{"formula": "theta-Al2O3", "case": "complex of N incorporated on the O sublattice and N incorporated on the O sublattice, charge +1, spin 1/2, on the O site with 3 Al at a mean 1.79 Å and the O site with 3 Al at a mean 1.79 Å, about C2h symmetry, nucleus: O with 3 Al at 1.75 to 1.89 Å, 2.98 Å from the atom with the most spin, mean of 4 alike", "xc": "PBEsol on HSE06 geometries", "remark": "this charge is never the stable one", "isotropic ¹⁷O hyperfine coupling a [MHz]": -3.29, "axial ¹⁷O hyperfine coupling b (A∥ = a + 2b) [MHz]": -2.62, "quadrupole coupling eQVzz/h of ¹⁷O [MHz]": 4.04, "net spin on the atom (in its Voronoi cell) [electrons]": 0.015}
{"formula": "hydroxyl-covered β-Ga2O3(010) surface bearing 5.8 terminal and 5.8 bridging OH groups nm⁻²", "case": "reaction O-H* + O-GaCl2* → (O)2GaCl* + HCl (later ligand exchange; following O-H* + GaCl3 → O-GaCl2* + HCl; the grafted Ga is bonded to one O and two OH of the surface), lateral cell area of 1.37 nm²", "xc": "transition-state theory on ωB97M-V//r²SCAN+rVV10", "remark": "r2SCAN+rVV10 missed its lab check on barriers; a lower path may exist; the products lie above the transition state; the saddle may be that of another motion", "log10 of the rate constant of crossing the barrier in s⁻¹ (100 °C)": -5.1, "log10 of the rate constant of crossing the barrier in s⁻¹ (200 °C)": -1.1, "log10 of the rate constant of crossing the barrier in s⁻¹ (300 °C)": 1.5, "log10 of the rate constant of crossing the barrier in s⁻¹ (400 °C)": 3.3}
{"formula": "interstitial O near the interface of amorphous HfO2 on amorphous InGa3Zn2O8", "case": "0.2 Å into the amorphous InGa3Zn2O8 from interface 1, bonded to 1 Hf + 1 O + 1 Zn at charge 0, bonded to 1 Hf + 1 In + 1 Zn at charge -2", "xc": "hybrid DFT (HSE06)", "remark": "one site in one model", "net spin moment (charge state 0) [μB]": 0.00, "length of the O atom's shortest bond, to O (charge state 0) [Å]": 1.460, "intrinsic atomic orbital (IAO) charge of the O atom (charge state 0) [e]": -0.47}
{"formula": "V_O defect in the interface region of SiO2 on Si(111)", "case": "2.2 Å from interface 2 in a-SiO2, coordinated by 2 Si", "xc": "HISS", "remark": "one site in one model; one charge is only metastable; its rebonding leaves an atom further out short of a bond; the same calculation in HSE06 missed its lab check", "transition level above valence band of Si (+2/0) [eV]": -0.17}
{"formula": "O vacancy–H complex in the interface region of Al2O3 on the In-terminated (001) surface of InP", "case": "0.1 Å into the amorphous Al2O3 from interface 1, the upper cation-terminated (001) face of InP against Al2O3", "xc": "hybrid DFT (HSE06)", "remark": "one site in one model; includes a wider rearrangement of the stack; a lower structure may be missing; the passivant doesn't stay bonded at the defect; a nearby site is lower; a lower state of another sort isn't counted; not checked against measurements", "binding energy (positive if bound) relative to interstitial H 4.4 Å into the amorphous Al2O3 (Fermi level at the VBM of InP) [eV]": 0.48}
{"formula": "wurtzite AlN", "case": "complex of Ti incorporated on the Al sublattice and Zr incorporated on the Al sublattice, lowest-energy structure taken separately for each charge", "xc": "hybrid DFT (HSE06)", "remark": "not checked against measurements", "change in formation energy at a hydrostatic volume change of -1.5% (charge 0) [meV]": 256, "change in formation energy at a hydrostatic volume change of +1.5% (charge 0) [meV]": -249, "change in formation energy at -2% biaxial strain in the (001) plane (charge 0) [meV]": 848, "change in formation energy at +2% biaxial strain in the (001) plane (charge 0) [meV]": -857, "change in formation energy at -1% strain under uniaxial stress along [100] in the most favourable orientation (charge 0) [meV]": 146, "change in formation energy at +1% strain under uniaxial stress along [100] in the most favourable orientation (charge 0) [meV]": -160}
{"formula": "amorphous In-Zn oxide (In:Zn = 1:1)", "case": "O atom (bonded to 2 In and 2 Zn; 3.18 Å from the defect) at an O vacancy holding one H (charge -1; as H on metal; the missing O was bonded to 1 In and 2 Zn; nearest metals Zn at 1.7 Å, In at 1.9 Å, Zn at 2.0 Å, Zn at 3.1 Å and Zn at 3.4 Å)", "xc": "DFT (r2SCAN)", "remark": "not checked against measurements; a learned potential made the glass; it may ionize in a larger cell; metals trap two of the electrons, and in HSE06 such forms are almost never as stable as charge +1; without the cell's charged background, about 0.2 eV higher per unit of positive charge; with the core hole its sign may differ", "initial-state O 1s binding-energy shift (relative to its element's mean in the defect-free film) [eV]": -0.10, "initial-state O 1s binding-energy shift (relative to the same atom without the defect) [eV]": -0.02}
{"formula": "solid Ru(thd)3", "case": "molecular crystal, C2/c, Z = 4 per primitive cell, hypothetical packing taken from the Sc analogue, ordered model of a disordered structure", "xc": "rev-vdW-DF2", "remark": "this method missed its lab check on differences between like compounds; this functional's sublimation energies depend on the pseudopotentials", "static sublimation energy (no vibrations) [kJ/mol]": 153.8, "sublimation enthalpy at 298 K (estimated as the static energy minus 2RT) [kJ/mol]": 148.8, "energy to separate the crystal into unrelaxed molecules [kJ/mol]": 163.4, "energy change of a free molecule on relaxing from its shape in the crystal [kJ/mol]": -9.6}
{"formula": "arsenic solute at the Σ5 (210)[001] coincidence-site-lattice symmetric tilt boundary in bcc molybdenum", "case": "solute on the most highly compressed Mo site, 0.89 nm² of boundary per solute atom", "xc": "DFT (r2SCAN)", "remark": "this method missed its lab check", "segregation energy from a substitutional site in bulk Mo (negative if bound) [eV]": -0.62}
{"formula": "attack of aqueous OH⁻, accompanied by N(CH3)4⁺, that breaks the Ge–Ge bond of the Ge cluster model Ge(OH)3-GeH3", "case": "with 3 extra water molecules treated explicitly, 1 mol L⁻¹ preassembled etchant, via an associative pathway", "xc": "PBE0-D3(BJ)/SMD//B3LYP-D4", "remark": "this method missed its lab check; ωB97M-V's barriers for Ge and SiGe are far above those from measured etch rates", "Gibbs energy barrier at 25 °C (largest rise from the reactants or any minimum reached first) [kJ/mol]": 66.0, "log10 of the Eyring rate per bond in s⁻¹ (25 °C, 1 mol/L of preassociated etchant)": 1.2}
{"formula": "fluorinated ZnO(10-10) (wurtzite, rearranged, with F) following O → 2 F substitution at 3.0 sites/nm²", "case": "reaction O(surface) + 2 HF(g) → 2 F(surface) + H2O(g), A = 1.34 nm² per surface cell", "xc": "rev-vdW-DF2//r²SCAN+rVV10", "remark": "not checked against measurements; a rebuilt layer, which a real surface needn't reach", "mean reaction energy (from zero up to this coverage) [eV]": -0.81}
{"formula": "CH3CH(CH3)OH on Cl-precovered Ru(0001) (5.9 Cl/nm²)", "case": "lateral cell area: 1.02 nm²", "xc": "RPBE//rev-vdW-DF2", "remark": "the same calculation in rev-vdW-DF2 missed its lab check on clean surfaces", "adsorption energy (negative if bound) [eV]": 0.07, "change in adsorption energy from the clean surface (positive if weaker) [eV]": 0.09}
{"formula": "first transition state in the aqueous cleavage of the Si-O bond of SiF3-OAl(OH)3⁻ (a cluster model of a silicate of Al) by H3PO4", "case": "3 further explicit waters, etchant at 1 mol/L, associative path; at this point: Si-O forms", "xc": "ωB97M-V/SMD//B3LYP-D4", "Si-O Wiberg bond order (bond to the leaving group)": 0.86, "intrinsic atomic orbital charge on the central Si [e]": 2.03, "intrinsic atomic orbital charge on the leaving O [e]": -1.06, "Si-O Wiberg bond order (forming bond)": 0.24}
{"formula": "ordered Hf0.5Zr0.5O2", "sg": "Pc", "case": "complex of C incorporated on the O sublattice and W incorporated on the Hf sublattice, polar orthorhombic phase, Hf and Zr in alternate (001) planes, charge -1, spin 1/2, on the O site with 1 Hf and 2 Zr at a mean 2.11 Å, about C1 symmetry, nucleus: Zr with 7 O at 2.04 to 2.24 Å, 3.41 Å from the atom with the most spin", "xc": "DD-PBE0 on HSE06 geometries", "net spin on the atom (in its Voronoi cell) [electrons]": 0.006}
{"formula": "gas-phase ligand exchange between Mo(CH2CHCH2)4 and SiH3N(CH3)2 to give Mo(CH2CHCH2)3(N(CH3)2) and SiH3CH2CHCH2", "xc": "r²SCAN-D4//ωB97X-D3(BJ)", "remark": "not checked against measurements", "reaction enthalpy at 298 K [kJ/mol]": 65.4}
{"formula": "α-cristobalite SiO2(101) with 4.9 single silanols per nm²", "case": "band of the wag of CH2 bonded to two C (mixed with the bend of CH bonded to two C and Ru; the higher in wavenumber of 2 such; one mode per cell) at the reacting site after the step Ru(chd)(CO)3 → Ru(chd)(CO)2* + CO (chd = 1,3-cyclohexadiene), 1.6 nm² cell", "xc": "r²SCAN+rVV10", "remark": "the product may have lower forms", "share of the named motion in the band [%]": 60}
{"formula": "Al(111) with no preadsorbed species", "case": "band of the Al-Cl stretch of Cl bonded to Al and Mo (3 modes per cell) at the reacting site after the step MoOCl4 → MoOCl3* + Cl*, A_cell = 1.1 nm²", "xc": "rev-vdW-DF2", "remark": "not checked against measurements; the product may have lower forms", "infrared intensity (per cell, field normal to the surface) [km/mol]": 11}
{"formula": "GaAl3P4", "sg": "P-43m", "case": "Ir on Ga's site, an ordered alloy", "xc": "DD-RSH-CAM", "remark": "spin-orbit coupling matters here, and is left out; less sure for a partly filled d or f shell", "transition level above valence band (+2/+1) [eV]": 0.38, "transition level below conduction band (+2/+1) [eV]": 2.08, "transition level above valence band (+1/0) [eV]": 1.02, "transition level below conduction band (+1/0) [eV]": 1.44, "transition level above valence band (0/-1) [eV]": 1.45, "transition level below conduction band (0/-1) [eV]": 1.02}
{"formula": "beta-Si3N4", "sg": "P6_3/m", "case": "Pd incorporated on the Si sublattice, charge -3, spin 1/2, about C1 symmetry, nucleus: N with 3 Si at 1.68 to 2.12 Å and 1 Pd at 2.06 Å, 2.06 Å from the atom with the most spin", "xc": "hybrid DFT (HSE06)", "isotropic ¹⁴N hyperfine coupling a [MHz]": 0.99, "axial ¹⁴N hyperfine coupling b (A∥ = a + 2b) [MHz]": 2.12, "quadrupole coupling eQVzz/h of ¹⁴N [MHz]": 1.12, "field-gradient asymmetry η": 0.52, "net spin on the atom (in its Voronoi cell) [electrons]": 0.029, "net s spin on the atom (in its PAW sphere) [electrons]": 0.001}
{"formula": "Cl/Si0.5Ge0.5(100)-(2×1) with two Cl per dimer, one on each atom", "case": "Si atom (in H8NSi3; bonded to 3 H and N; one of 2 alike) of reacted trisilylamine (split into ClH8NSi3 (with Cl from the slab, with no bond to the surface) and H (on Ge)), adsorbate coverage of 0.82 per nm²", "xc": "PBEsol ΔSCF on r²SCAN+rVV10 geometries", "remark": "its lab check passed, but had no case like this; one random arrangement of the alloy; other products may be lower", "core-level Si 2p3/2 binding energy (from the vacuum level of the adsorbate-free surface, calibrated to one measured line) [eV]": 106.20, "core-level Si 2p3/2 binding-energy shift (relative to the substrate's own line) [eV]": 0.83}
{"formula": "Si on the Mo site at the (112)[1-10] symmetric tilt grain boundary in C11b MoSi2", "case": "Γ = 1/0.82 nm⁻² (antisite atoms)", "xc": "DFT-PBEsol", "remark": "not checked against measurements; the antisite atom relaxes over 1 Å off that site", "segregation energy from a substitutional site in bulk MoSi2 (negative if bound) (most stable site) [eV]": -2.18}
{"formula": "amorphous In-Zn oxide (In:Zn = 2:1)", "case": "O atom (bonded to 3 In and 1 Zn; 3.66 Å from the defect) at an O vacancy holding one H (charge +1; as H on metal; the missing O was bonded to 3 In and 1 Zn; nearest metals In at 2.0 Å, Zn at 2.2 Å, In at 2.2 Å, In at 2.7 Å and Zn at 3.3 Å)", "xc": "HSE06 on r²SCAN geometries", "remark": "such values missed their lab check; a learned potential made the glass", "quadrupole coupling C_Q of ¹⁷O [MHz]": -1.92}
{"formula": "HfSiO4", "sg": "I41/amd", "case": "P on Si's site next to Ti on Hf's site, charge -3, spin 1, about C1 symmetry, nucleus: O with 1 Si at 1.60 Å, 1 Ti at 2.10 Å and 1 Hf at 2.13 Å, 2.1 Å from the atom with the most spin", "xc": "DD-PBE0 on HSE06 geometries", "isotropic ¹⁷O hyperfine coupling a [MHz]": 5.12, "axial ¹⁷O hyperfine coupling b (A∥ = a + 2b) [MHz]": -0.19, "quadrupole coupling eQVzz/h of ¹⁷O [MHz]": -2.76, "net spin on the atom (in its Voronoi cell) [electrons]": 0.043}
{"formula": "monoclinic HfO2", "sg": "P2_1/c", "case": "complex of Sn incorporated on the Hf sublattice and Sn incorporated on the Hf sublattice, charge -1, spin 1/2, about C1 symmetry, nucleus: Sn with 6 O at 2.03 to 2.21 Å, part of the defect, 4.0 Å from the atom with the most spin", "xc": "PBEsol on HSE06 geometries", "remark": "this charge is never the stable one; the isotropic part lacks core polarization", "isotropic ¹¹⁹Sn hyperfine coupling a [MHz]": -1113, "axial ¹¹⁹Sn hyperfine coupling b (A∥ = a + 2b) [MHz]": -7.04}
{"formula": "α-AlF3(01-12) plus one AlF3 unit", "case": "ligand transfer F* + Hhfac → hfac* + HF, which hands hfac to the added Al atom (originally bonded to 5 F), A = 1.92 nm² per surface cell", "xc": "rev-vdW-DF2//r²SCAN+rVV10", "remark": "r2SCAN+rVV10 missed its lab check on barriers; a higher saddle may lie on the way; a lower path may exist; the barrier may be largely the molecule's release from another site", "activation barrier (from the adsorbed state) [eV]": 2.09, "transition-state energy (relative to the separated reactants) [eV]": 0.59, "reverse barrier (from the adsorbed products) [eV]": 0.07}
{"formula": "etch reaction of SiH(OH)2-SiH3 with NH4⁺/F⁻ (silicon cluster model, Si-Si bond breaking, aqueous)", "case": "with 3 extra water molecules treated explicitly, 1 mol L⁻¹ preassembled etchant, via an associative pathway", "xc": "LC-ωPBE-D3(BJ)/SMD//B3LYP-D4", "remark": "this method missed its lab check; the change with temperature is unreliable", "log10 of the Eyring rate per bond in s⁻¹ (80 °C, 1 mol/L of preassociated etchant)": 1.1}
{"formula": "amorphous In-Ga mixed oxide with a molar In-to-Ga ratio of 1:1", "case": "O atom (bonded to 1 In and 2 Ga; to 2 In and 2 Ga without the defect; 2.91 Å from the defect) at interstitial H (charge -1; as a hydroxyl; nearest metals Ga at 2.3 Å, Ga at 2.6 Å, In at 2.6 Å, Ga at 2.6 Å and In at 2.7 Å)", "xc": "DFT (r2SCAN)", "remark": "not checked against measurements; a learned potential made the glass; metals trap two of the electrons, and in HSE06 such forms are almost never as stable as charge +1; includes a lasting rearrangement of the glass; without the cell's charged background, about 0.2 eV higher per unit of positive charge; with the core hole its sign may differ", "initial-state O 1s binding-energy shift (relative to its element's mean in the defect-free film) [eV]": 0.22, "initial-state O 1s binding-energy shift (relative to the same atom without the defect) [eV]": -0.36}
{"formula": "SiO2 on the {0001} faces of 4H-SiC", "case": "O atom (bonded to 2 Si at 1.62 to 1.65 Å with an angle of 122°; 2.3 Å from the defect's centre; 3.0 Å into the amorphous SiO2 from the interface at the Si face (0001) of 4H-SiC) at a Si dangling bond (backed by three O) with added Cl (charge 0; 5.0 Å into the amorphous SiO2 from the interface at the Si face (0001) of 4H-SiC) in a stack", "xc": "PBEsol ΔSCF on HSE06 geometries", "remark": "atoms' shifts narrowly missed their lab check; one small model of the interface", "core-level O 1s binding-energy shift (relative to the same atom without the defect) [eV]": 0.21, "initial-state part of the O 1s shift (relative to the same atom without the defect) [eV]": 0.23, "final-state (screening) part of the O 1s shift (relative to the same atom without the defect) [eV]": -0.02}
{"formula": "rutile TiO2 with 1 In for Ti and 1 F for O in 16 formula units", "case": "lowest arrangement found, stress-free, space group Cm, the ideal rutile cell's axes a ≤ b", "xc": "DFT-PBEsol", "remark": "not checked against measurements; functionals disagree on how polar it is; undoped rutile TiO2 comes out much too soft; includes local shifts around the defects", "mean polar displacement of Ti along a [Å]": 0.033, "mean polar displacement of Ti along b [Å]": 0.033, "mean polar displacement of Ti along c [Å]": 0.031}
{"formula": "gaseous GaF3(NCMe)", "case": "name: (acetonitrile)trifluorogallium", "xc": "G0W0@ωB97X-D3(BJ)//ωB97X-D3(BJ)", "binding energy of occupied level 1 (counted from the highest, with levels of like energy grouped) [eV]": 13.5}
{"formula": "4H-SiC", "case": "complex of a Si-on-C antisite and Ti incorporated on the Si sublattice, 4H polytype, charge +3, spin 1/2, on the quasi-cubic site of C and the quasi-cubic site of Si, about Cs symmetry, nucleus: C with 4 Si at 1.88 to 1.91 Å, 3.21 Å from the atom with the most spin, mean of 2 alike", "xc": "r²SCAN on HSE06 geometries", "remark": "the ground state is unsure; in a test radical the isotropic part was over 25% off the all-electron value", "isotropic ¹³C hyperfine coupling a [MHz]": 39.3, "axial ¹³C hyperfine coupling b (A∥ = a + 2b) [MHz]": 5.79}
{"formula": "P in fcc Ir (at the Σ7 (321)[-111] STGB)", "case": "substitutional (Ir replaced), solute loading 3.62 atoms per nm²", "xc": "LAK + Landauer transport", "remark": "the same calculation in r2SCAN missed its lab check on pure metals' clean boundaries; the solute changed the boundary's structure; may not be converged", "specific resistance added to the clean boundary's [fΩ m²]": 0.027, "specific resistance [fΩ m²]": 0.844, "mean electron reflection probability [%]": 62.5, "Landauer conductance per area [×10¹⁵ S/m²]": 0.7406}